Calculated properties

formula & space group & functional & result \\
\hline
KCmS$_{4}$ & P4/nbm, No. 125 & r²SCAN shifted to the HSE06 gap & RI (long-wavelength limit) 2.36; ion-clamped dielectric constant 5.59; refractive index at 589 nm 2.51; optical anisotropy Δn in the long-wavelength limit 0.347; birefringence Δn at 589 nm 0.424; lowest photon energy with direct absorption coefficient α$_{dir}$ ≥ 1 μm⁻¹ 2.89 eV \\
PdCrO$_{4}$ & C2/c, No. 15 & r²SCAN shifted to the HSE06 gap & RI (long-wavelength limit) 2.58; ion-clamped dielectric constant 6.67; refractive index at 589 nm 3.01; optical anisotropy Δn in the long-wavelength limit 0.599; birefringence Δn at 589 nm 0.929; lowest photon energy with direct absorption coefficient α$_{dir}$ ≥ 1 μm⁻¹ 2.51 eV \\
CsAgRuCl6 & C2 & r²SCAN+rVV10 shifted to the HSE06 gap & RI (long-wavelength limit) 2.00; ion-clamped dielectric constant 3.99; optical anisotropy Δn in the long-wavelength limit 0.273; birefringence Δn at 589 nm 1.662; lowest photon energy with direct absorption coefficient α$_{dir}$ ≥ 1 μm⁻¹ 1.61 eV; calculated absorption onset energy minus bandgap 0.07 eV \\
Na$_{3}$TbBi$_{2}$Se$_{6}$ & C2/m, No. 12 & r²SCAN+rVV10 shifted to the HSE06 gap & RI (long-wavelength limit) 2.87; ion-clamped dielectric constant 8.21; refractive index at 589 nm 3.24; optical anisotropy Δn in the long-wavelength limit 0.233; birefringence Δn at 589 nm 0.369; lowest photon energy with direct absorption coefficient α$_{dir}$ ≥ 1 μm⁻¹ 2.89 eV \\